DFT results

Formula & Symmetry & Theory & Bulk modulus B0 [GPa] \\
\hline
TiSnO4 & #51 & r2SCAN+U & 182 \\
InAl4Sb5 & #44 & r2SCAN+rVV10 & 55 \\
Co3NiSi4 & #146 & r²SCAN & 238 \\
CuAlBPN4 & #82 & r²SCAN & 269 \\
Y3Al & Pm-3m & GGA-PBEsol & 53 \\
Rh8H7 & #225 & GGA-PBEsol & 263 \\
Cu2HgSiTe3S & #8 & r2SCAN+rVV10 & 60 \\
Rh2CuBi6 & Cm & r²SCAN & 39 \\
B4AsP3 & P63mc & r2SCAN+rVV10 & 165 \\
ZrTa2B4Bi2 & #71 & r²SCAN & 68 \\
Mg2ZnTe3 & Cc & r2SCAN+rVV10 & 43 \\
Zr36O37 & Amm2 & r²SCAN & 211 \\
SrCuMgGaS4 & P31 & r²SCAN & 57 \\
WMoO6 & P-6 & r2SCAN+U & 45 \\
Li4Zn3S5 & #115 & r²SCAN & 61 \\
CsCuMoO4 & #82 & r2SCAN+U & 25 \\